First-principles data

PBEsol on r2SCAN+rVV10 geometries run on anatase-phase TiO2 with 1 Ti replaced by Sc and 1 O replaced by Cl in a cell of 16 formula units, lowest arrangement found, stress-free, space group Pm, the ideal anatase cell's axes a ≤ b (remark: not checked against measurements) finished: mean Born effective charge of O along a = -3.20 e, mean Born effective charge of O along b = -3.04 e, mean Born effective charge of O along c = -2.83 e, mean Born effective charge of Cl along a = -0.39 e, mean Born effective charge of Cl along b = -2.11 e, mean Born effective charge of Cl along c = -0.90 e
PBEsol on r2SCAN+rVV10 geometries run on anatase-phase TiO2 with 1 Ti replaced by P and 1 O replaced by N in a cell of 16 formula units, lowest arrangement found, stress-free, space group P1, the ideal anatase cell's axes a ≤ b (remark: not checked against measurements) finished: mean Born effective charge of O along a = -3.13 e, mean Born effective charge of O along b = -3.05 e, mean Born effective charge of O along c = -2.73 e, mean Born effective charge of N along a = -4.00 e, mean Born effective charge of N along b = -1.31 e, mean Born effective charge of N along c = -3.20 e
PBEsol on r2SCAN+rVV10 geometries run on perovskite GdScO3, (111) film at -2% biaxial strain, space group P21/c, pseudocubic axes a ≤ b ≤ c (remark: not checked against measurements) finished: mean Born effective charge of O along a = -2.50 e, mean Born effective charge of O along b = -2.71 e, mean Born effective charge of O along c = -2.71 e
PBEsol on r2SCAN+rVV10 geometries run on perovskite BaZrO3 with 1 In for Zr and 1 Nb for Zr in 8 formula units, lowest arrangement found, stress-free, space group P-1, pseudocubic axes a ≤ b ≤ c (remark: not checked against measurements; its symmetry isn't settled) finished: mean Born effective charge of O along a = -2.90 e, mean Born effective charge of O along b = -2.91 e, mean Born effective charge of O along c = -2.90 e
PBEsol on r2SCAN+rVV10 geometries run on 8-formula-unit perovskite SrZrO3 cell containing 1 La and 1 Na in place of Sr atoms, lowest arrangement found, stress-free, space group Pm, pseudocubic axes a ≤ b ≤ c (remark: not checked against measurements) finished: mean Born effective charge of O along a = -2.82 e, mean Born effective charge of O along b = -2.79 e, mean Born effective charge of O along c = -2.80 e